Simulation summary

half-Heusler HfCoAs / r2SCAN meta-GGA / density: 10.81 g/cm³ / energy above competing phases: -50 meV/atom / cohesive energy: 5.47 eV/atom
Zn2Sn5P8 in P-42m, no. 111 / r2SCAN meta-GGA / density: 4.50 g/cm³ / energy above competing phases: 42 meV/atom / cohesive energy: 3.22 eV/atom
RaSn2Se5 in Pbam, no. 55 / r2SCAN+rVV10 / magnetic moment: 0.00 μB per atom
CuMgZnAlS4 in I-4, no. 82 / r2SCAN meta-GGA / magnetic moment: 0.00 μB per atom
ordered KMg0.5Zn0.5As in Ibam, no. 72 / r2SCAN+rVV10 / shear modulus: 21 GPa / Young's modulus: 51 GPa
Pd3BiSbTe2(0001) surface in P3m1, no. 156, sites: 1 / RPA, on RPBE's structures / adsorption energy of O in the RPA: 1.27 eV / adsorption energy of OH in the RPA: 0.57 eV / adsorption energy of O less that of OH in the RPA: 0.70 eV
MgCr3N4(1 0 0) surface in P2_1/m, no. 11 / r2SCAN meta-GGA / work function: 3.82 eV
Y2Si2O7 in P-1, no. 2 / r2SCAN+rVV10 / density: 4.35 g/cm³ / energy above competing phases: -23 meV/atom / cohesive energy: 7.03 eV/atom; vs measured: Y2Si2O7 (β, C2/m): density = 4.02 g/cm³ (theoretical (X-ray) density)
Mg2Al2S5 in P-3m1, no. 164 / r2SCAN+rVV10 / volume: 19.9 Å³ per atom
LaCeN3 in Cmcm / r2SCAN meta-GGA / calculated band gap: 0.00 eV
KTiTe2 in R-3m / r2SCAN+rVV10 / volume: 29.7 Å³ per atom
ordered BeGeAs1.5P0.5 in C2, no. 5 / r2SCAN meta-GGA / magnetic moment: 0.00 μB per atom
ScHfTaNbC4(1 1 1) surface in P2/m, no. 10 / r2SCAN meta-GGA / work function: 3.70 eV
wurtzite-derived CdGeN2(1 1 0) surface / r2SCAN meta-GGA / surface energy: 1.53 J/m²
ScTi8N9(0 0 1) surface in I4/mmm, no. 139 / r2SCAN meta-GGA / surface energy: 1.46 J/m²
In4Al5Sb9(3 3 2) surface in I-4m2, no. 119 / r2SCAN+rVV10 / surface energy: 0.66 J/m²